{"formula": "freestanding (101)-oriented HfO2 thin film 8 cation layers thick, cut from the ferroelectric orthorhombic Pca2_1 phase", "case": "polarized along c, with NH2⁻ and H⁺ bound to the positive and negative surfaces respectively, each at a coverage of 1 per 36 Å²", "xc": "HSE06 on r2SCAN+rVV10 geometries", "remark": "not checked against measurements; the bare film is only metastable", "total-energy change per pair of compensating surface charges, relative to the bare film, with NH3 consumed (negative if favored) [eV]": -2.417}
{"formula": "freestanding (010)-oriented ZrO2 thin film 6 cation layers thick, cut from the ferroelectric orthorhombic Pca2_1 phase", "case": "P ∥ c, 1 H2O(ads) per face, 27 Å² cell", "xc": "LDA on r2SCAN+rVV10 geometries", "remark": "the same calculation in r2SCAN+rVV10 missed its lab check; the bare film is only metastable", "reaction energy per H2O taken up by the bare film (negative if exothermic) [eV]": -2.130}
{"formula": "freestanding (001)-oriented Hf0.5Zr0.5O2 thin film 6 cation layers thick, cut from the ferroelectric orthorhombic Pca2_1 phase", "case": "polar axis c, Hf and Zr in alternate planes, with 1 × (O replaced by N on the positive face and H⁺ added on the negative face) per 26 Å² cell", "xc": "PBEsol on r2SCAN+rVV10 geometries", "remark": "not checked against measurements; rough, as the bare film leaves this phase", "E(modified film + released H2O) − E(bare film + consumed NH3), per pair of charges added to the faces [eV]": 2.640}